Calculated properties

At the level of a mean-field microkinetic model on r2SCAN+rVV10//rev-vdW-DF2 (worse than guessing on published processes), thermal ALD of Cu on Cu(111) from [Cu(Me-amd)]2, then HCHO (doses: 10 Pa for 2 s then 100 Pa for 10 s, with 5 s purges, Me-amd: N,N'-dimethylacetamidinate) (remark: this model missed its lab check; the precursor already loosens a ligand as it lands; the model has no sink for the precursor's carbon, so any that stays limits growth; unlimited, CVD-like growth from an endless supply of gas) shows a net growth per cycle (GPC) of Cu at 100 °C of 1.7 atoms/nm², a net growth per cycle (GPC) of Cu at 200 °C of 110 atoms/nm² and a net growth per cycle (GPC) of Cu at 300 °C of 40000 atoms/nm².